Task: estimate the r2SCAN meta-GGA result for the (001) face of niobium cobalt silicide (NbCoSi) in #62 (outermost layer Co, subsurface Si).
Answer: half the trace of the surface stress tensor (tensile positive) 2.6 N/m

Q: What does r²SCAN with HSE06 band edges give for an As-on-Te substitution in platinum tin telluride (PtSnTe) in #29?
A: The transition level ε(0/1-) measured from the VBM is 0.00 eV and the transition level ε(0/1-) measured down from the CBM is 0.16 eV.